Simulation summary

| crystal | symmetry | case | theory | remark | result |
|---|---|---|---|---|---|
| beta-Ga2O3 | C2/m | Be on Ga's site next to a vacancy of O, charge 0, spin 1/2, on the Ga site with 4 O at a mean 1.84 Å and the O site with 3 Ga at a mean 1.91 Å, about Cs symmetry, nucleus: O with 3 Ga at 1.83 to 1.93 Å, 1.93 Å from the atom with the most spin, mean of 2 alike | HSE06 | this charge is never the stable one | p-orbital spin population in the atom's PAW sphere 0.015 electrons |
| reaction Ir(hfac)* + H* → Ir* + Hhfac* on Ir(100) | - | Hhfac: hexafluoroacetylacetone (enol), hfac: hexafluoroacetylacetonate | r2SCAN+rVV10//rev-vdW-DF2 | this method puts whole depositions too far uphill | reaction energy E_rxn, non-interacting separate adsorbates 0.15 eV |
| bare hexagonal La2O3(0001) | - | etch step CHF3(g) → CHF2 (on 1 La and 1 O) + F (on 3 La), with the surface's La-O formed (CHF3 breaking its C-F bond), 1.20 nm² cell | rev-vdW-DF2//r2SCAN+rVV10 | not checked against measurements; a lower path may exist | activation energy from the adsorbed state 2.00 eV; transition state energy ETS referenced to the free reactants 1.71 eV; reverse barrier 3.49 eV; Ea,overall (largest value of later-state energy minus earlier-state energy) 2.00 eV |
| the reaction CH3CH2I* → C2H5* + I* on Ru(0001) precovered with 2.5 acac per nm² | - | 1.59 nm² cell, acac: acetylacetonate | optB88-vdW//rev-vdW-DF2 | the same calculation in rev-vdW-DF2 missed its lab check on clean surfaces' barriers; the clean surface's cell may differ in width | change in transition-state energy from the clean surface, with both energies relative to the gas 0.18 eV |
| bare β-Si3N4(0001) | - | Ga atom (in C2H5Ga; bonded to C, and to 3 N of the surface) of reacted GaEt3 (split into C2H5Ga (on N) and 2 × C2H5 (on Si)), coverage 0.67 per nm² | r2SCAN on r2SCAN+rVV10 geometries | the surface is metastable, as it has a lower form; other products may be lower | ground-state Bader charge of Ga 1.50 e; final-state partial charge on Ga from Bader analysis, including the charge of the core hole 1.75 e; number of electrons gained by the adsorbate on core-hole formation from Bader analysis, which overestimates the charge transfer 0.47 |
| Si(100)-(2×1), with one Cl on each dimer atom | - | etch step (*Si)2(*SiCl)CCl + Cl(g) → (*Si)(*SiCl)CCl2 + *Si• (Cl• breaking the C-Si back bond, from the C side; C in place of the reacting Si atom), 1.18 nm² cell | HSE06-D3(BJ)//r2SCAN+rVV10 | not checked against measurements; without the halogen atom's spin-orbit coupling | pre-reaction adsorption energy, negative for a bound state -0.26 eV |
| Σ3 symmetric tilt grain boundary with (112) boundary plane and [1-10] tilt axis in CsCl-type NiAl | - | loaded along the interface normal at 0 K with lateral lattice parameters held, 44-site bicrystal, 4.0 Å narrowest in-plane repeat, 13 Å between GBs, 450 eV cutoff, strain with respect to the clean bicrystal's length | r²SCAN | - | length of the Ni–Ni bond that lengthens most under the load, at 0% strain 2.52 Å; maximum void radius (center to nearest nucleus) at 0% strain 1.8 Å |
| (0001)-oriented α-quartz (SiO2) with surface fluorine at an areal density of 9.7 atoms/nm² | - | etch step (*O)SiF3 + *Si-F → *O-*Si + SiF4(g) (SiF4 leaving, with a neighbour's F; once the site has reacted with 1 HF), A_cell = 1.44 nm² | rev-vdW-DF2//r2SCAN+rVV10 | r2SCAN+rVV10 missed its lab check on desorption | net energy change of the reaction ending in isolated products 2.45 eV |
| a-GaZnO (Ga:Zn = 1:2) | - | Ga atom (bonded to 4 O at 1.82 to 1.86 Å) (the higher in coupling of 2 such), sample 3, generated by quenching, no defect introduced | r2SCAN with semicore states | such values missed their lab check; a learned potential made the glass | C_Q (e²qQ/h) of ⁷¹Ga 12.0 MHz |
| a-GaZnO (Ga:Zn = 1:1) | - | H atom (neighbours Zn at 1.59 Å (which has 3 O), Zn at 1.79 Å (4 O); nearest O at 2.40 and 2.75 Å) at interstitial H (charge -1; as H on metal; nearest metals Zn at 1.6 Å, Zn at 1.8 Å, Ga at 3.1 Å, Ga at 3.1 Å and Zn at 3.3 Å) | LAK on r2SCAN geometries | such values missed their lab check, which had only other elements; a learned potential made the glass; usually not the lowest form at this charge | ²H quadrupole coupling C_Q (eQV_zz/h) 0.064 MHz; electric field gradient asymmetry parameter 0.47 |
| GaN(10-10):F,H (one F per top Ga, one H per top N) with 4.1 N nm⁻² each swapped for 3 F | - | reaction N(surface) + 3 HF(g) → 3 F(surface) + NH3(g), 0.99 nm² slab cell | r2SCAN+rVV10 | not checked against measurements | average reaction energy from zero to this coverage -1.78 eV; mean ΔE_rxn from 3.0 nm⁻² up to this coverage -1.78 eV |
| the gas-phase ligand exchange SnCl2 + Al(N(CH3)2)3 → Sn(N(CH3)2)Cl + Al(N(CH3)2)2Cl | - | - | collision theory for hard spheres 5 Å across | not checked against measurements; no saddle was found, and the real rate may be far lower; the pair may be trapped as a complex | log10 of an upper limit on the rate constant (cm³ molecule⁻¹ s⁻¹) at 100 °C in the high-pressure limit -9.6; log10 of an upper limit on the rate constant (cm³ molecule⁻¹ s⁻¹) at 200 °C in the high-pressure limit -9.6; log10 of an upper limit on the rate constant (cm³ molecule⁻¹ s⁻¹) at 300 °C in the high-pressure limit -9.5; log10 of an upper limit on the rate constant (cm³ molecule⁻¹ s⁻¹) at 400 °C in the high-pressure limit -9.5 |
| HCOOH on unpassivated, bare Pd(111) | - | adsorbed without dissociation, 0.95/nm² | rev-vdW-DF2 | - | shortest bond from adsorbate O to surface Pd 2.23 Å |
| the reaction N2O* → NO* + N* on Rh(111) precovered with 1.9 acac per nm² | - | 1.57 nm² cell, acac: acetylacetonate | optB88-vdW//rev-vdW-DF2 | the same calculation in rev-vdW-DF2 missed its lab check on clean surfaces' barriers; the clean surface's cell may differ in width | change in transition-state energy from the clean surface, with both energies relative to the gas -0.01 eV |
| wurtzite AlN | P63mc | Ge on Al's site next to a vacancy of Al, charge -1, spin 1/2, about Cs symmetry, nucleus: Ge with 4 N at 1.79 to 1.91 Å, part of the defect, 4.9 Å from the atom with the most spin | HSE06 | the isotropic part lacks core polarization | a_iso(⁷³Ge) -0.04 MHz; ⁷³Ge dipolar hyperfine constant T (A∥ = a_iso + 2T) -0.06 MHz |
| melt-quenched amorphous InGaZnO4 (quench rate 270 K/ps) | - | O atom (of a hydroxyl; neighbours Zn at 1.94 Å (which has 4 O), Zn at 2.03 Å (4 O), In at 2.49 Å (4 O); H at 0.979 Å; 0.98 Å from the defect) at interstitial H (charge -1; as a hydroxyl; nearest metals Zn at 2.3 Å, Zn at 2.4 Å, In at 3.0 Å, Ga at 3.0 Å and In at 3.0 Å) | LAK ΔSCF on r2SCAN geometries | a learned potential made the glass; metals trap two of the electrons, and in HSE06 such forms are almost never as stable as charge +1; without the cell's charged background, about 0.2 eV higher per unit of positive charge | O 1s chemical shift in binding energy, referenced to the average of all O sites in the defect-free film 1.64 eV |
| Pb-alloyed SrTiO3 perovskite with 6 Pb on the Sr sublattice per 8 formula units | - | single SQS, relaxed to zero stress | PBEsol | not checked against measurements | energy of formation from the perovskites, 0.25 SrTiO3 + 0.75 PbTiO3 15.6 meV per formula unit |
| zircon-type HfSiO4 | - | Ti–La defect pair (Ti_Hf–La_Hf), charge +1, spin 1, about C1 symmetry, nucleus: Si with 4 O at 1.60 to 1.64 Å, 1.64 Å from the atom with the most spin | DD-PBE0 on HSE06 geometries | - | atomic spin population (Voronoi partitioning) -0.008 electrons |
| Si-O bond rupture in Si(OH)F2-OH by HF accompanied by HCl in aqueous solution | - | 3 extra explicit H2O, [preassociated etchant] = 1 M, associative mechanism | ωB97M-V/C-PCM//B3LYP-D4 | this method missed its lab check | ΔGPC relative to isolated reactants (T = 25 °C) 1.1 kJ/mol |
| hexagonal Al3Y | #194 | Y randomly substituted for Al, Al-site fraction 8%, overall site fraction 6.2/100 | PBEsol | - | smallest nearest-neighbour separation between yttrium atoms 2.88 Å; closest Y···Al contact 2.87 Å; smallest nearest-neighbour separation between aluminum atoms 2.67 Å |
| the first intermediate in the aqueous cleavage of the Al-P bond of Al(OH)2(H2O)-PH2 (a cluster model of AlP) by HF | - | 3 further explicit waters, etchant at 1 mol/L, a path on which the metal first binds the new group; at this point: with the bond whole and a new group other than water on the metal | B3LYP-D4/C-PCM | - | interatomic distance r(Al-P) for the bond to the departing group 2.352 Å; new-bond length d(Al–F) 1.724 Å; angle θ between the newly formed bond and the bond to the leaving group (LG) 115 degrees |
| a free-standing (010) film of 6 cation layers cut from antipolar orthorhombic (Pbca) HfO2 | - | indexed on a 10.0 × 5.2 × 5.0 Å cell, with 2 × (O replaced by NH) on each face per 50 Å² cell | r2SCAN+rVV10 | not checked against measurements | surface stress fxx (x along the 5.04 Å cell edge, tensile > 0) -3.03 N/m; surface stress τ transverse to the 5.04 Å unit-cell edge (τ > 0 tensile) -4.99 N/m; magnitude of the surface stress fxy (x along the 5.04 Å cell edge) 0.15 N/m |
| trigonal Cu2Al3 | #164 | free-standing [2-1-10] NW (diameter 1.06 nm), 25 atoms per unit cell, composition Al15Cu10 | PBEsol on rescaled r2SCAN geometries | this method missed its lab check on elements' work functions; run without spin, though it may be magnetic | workfunction ϕ 4.31 eV |
| cubic CoSi | #198 | substrate-free layer, 0.66 nm thick, parallel to the (100) plane, 12-atomic-layer slab, both surfaces Co/Si-terminated and cut 0.87 Å above the next Co/Si layer, ordered Cl adlayer on the top surface at 5.2 atoms/nm² | r²SCAN | a lower magnetic state may have been missed; magnetic here, unlike the bulk, perhaps spuriously; functionals differ widely on its moments | DOS at EF per conductor atom 0.254 states/(eV atom) |
| amorphous In-Ga-Zn oxide (In:Ga:Zn = 1:4:1) | - | Ga atom (with a share of the trapped electrons; neighbours O at 1.89, 1.94 and 1.95 Å; nearest metal Ga at 2.60 Å; 2.54 Å from the defect) at interstitial H (charge -1; as a hydroxyl; nearest metals Ga at 2.4 Å, Ga at 2.4 Å, Ga at 2.5 Å, In at 2.6 Å and Ga at 2.8 Å) | HSE06 ΔSCF on r2SCAN geometries | not checked against measurements; a learned potential made the glass; metals trap two of the electrons, and in HSE06 such forms are almost never as stable as charge +1; includes a lasting rearrangement of the glass; without the cell's charged background, about 0.2 eV higher per unit of positive charge | Ga 2p chemical shift in binding energy, referenced to the average of all Ga sites in the defect-free film -0.22 eV |
| gas-phase dissociation Co(CO)2(NO)(PMe3) → Co(CO)2(PMe3) + NO | - | - | ωB97M-V//ωB97X-D3(BJ) | not checked against measurements; spin-contaminated | bond dissociation energy D_0 1.81 eV |
| a-In–Ga–Zn–O with cation ratio In:Ga:Zn = 10:1:1 | - | O atom (bonded to 4 In; 3.90 Å from the defect) at interstitial H (charge -1; as a hydroxyl; nearest metals In at 2.4 Å, In at 2.5 Å, In at 2.7 Å, In at 2.9 Å and Ga at 3.2 Å) | LAK on r2SCAN geometries | such values missed their lab check; a learned potential made the glass; it may ionize in a larger cell; metals trap two of the electrons, and in HSE06 such forms are almost never as stable as charge +1; includes a lasting rearrangement of the glass | C_Q(¹⁷O) -2.06 MHz |
| oxygen vacancy with an added hydrogen atom near the interface of Al2O3 deposited on GaN(0001) | - | 1.1 Å deep in a-Al2O3 on N-face GaN (000-1), interface 2 | TASK | one site in one model; the passivant doesn't stay bonded at the defect; includes a wider rearrangement of the stack; its depth differs with its charge; the same calculation in HSE06 missed its lab check | defect transition level (+1/-1) above EV of GaN 2.91 eV |
| cell of 16 BaO formula units in the NaCl structure with 1 Ca substituting for Ba | - | R3m, relaxed at zero stress, pseudocubic axes a ≤ b ≤ c, monodomain, mechanically clamped response at 0 K | LDA | the same calculation in r2SCAN+rVV10 missed its lab check; the cell is polar, so this may be a frozen ferroelectric's response | ⟨εs⟩ 60.2; static κ along the a axis 60.2; static permittivity εb 60.2; static εr along c 60.2 |
| bare GaAs (110) substrate | - | Ti atom (bonded to 4 Cl, and to As of the surface) of intact adsorbed TiCl4, at a coverage of 0.74/nm² | r2SCAN+rVV10 | - | minimum Ti–Cl bond length 2.21 Å; distance from Ti to its farthest bonded Cl neighbor 2.49 Å; adsorbate–surface Ti–As bond length 2.40 Å; height above the topmost non-hydrogen atom of the adsorbate-free surface 1.9 Å |
| reaction Co(CH2CHCH2)* + H* → Co* + CH3CHCH2* on Co/Si-terminated CoSi2(110) | - | - | harmonic transition-state theory on r2SCAN+rVV10//rev-vdW-DF2 | the same calculation in rev-vdW-DF2 missed its lab check on barriers; the saddle is only one stage's, and another may be higher; DFT didn't follow the whole path | lg(kf/s⁻¹) at 200 °C, site-normalised, unit coverages 6.9; lg(kf/s⁻¹) at 300 °C, site-normalised, unit coverages 8.0; lg(kf/s⁻¹) at 400 °C, site-normalised, unit coverages 8.8; log10(k_rev/s⁻¹) at 300 °C, per site at unit coverages 2.2 |
| tetragonal (P42/nmc) HfO2 with Al on 9.38% of the cation sites and V on 9.38% of the cation sites | - | stress-free, one quasi-random Hf26Al3V3O64 cell | HSE06 | not checked against measurements; the tetragonal cell is distorted, and is tetragonal only on average | computed electronic band gap (counting any defect levels) 3.71 eV |